1. TaC in Fm-3m, dissolved Hf, rich limits set by the pure elements or spontaneous vacancies, ignoring other compounds: optB86b-vdW on r2SCAN geometries (remark: the same calculation in r2SCAN missed its lab check) equilibrium E$_a$ for Ta-vacancy-assisted diffusion from the ground-state site, Ta-rich 8.65 eV, equilibrium activation energy Q for diffusion via Ta vacancies in the C-rich limit, measured from its lowest-energy site 8.05 eV
2. TaN in P$\bar{6}$m2, Li in solid solution, chemical potentials bounded by the elemental phases or spontaneous vacancy formation, competing compounds not considered: PBEsol on r2SCAN geometries (remark: the same calculation in r2SCAN missed its lab check; a structure wasn't relaxed in its final electronic state; this route is in doubt) equilibrium E$_a$ for Ta-vacancy-assisted diffusion from the ground-state site, Ta-rich 5.90 eV, equilibrium activation energy Q for diffusion via Ta vacancies in the N-rich limit, measured from its lowest-energy site 3.23 eV
3. Ta$_2$N in P$\bar{3}$1m, Os in solid solution, chemical potentials bounded by the elemental phases or spontaneous vacancy formation, competing compounds not considered: DFT (r2SCAN) (remark: this method missed its lab check) equilibrium E$_a$ for Ta-vacancy-assisted diffusion from the ground-state site, Ta-rich 5.32 eV, equilibrium activation energy Q for diffusion via Ta vacancies in the N-rich limit, measured from its lowest-energy site 3.78 eV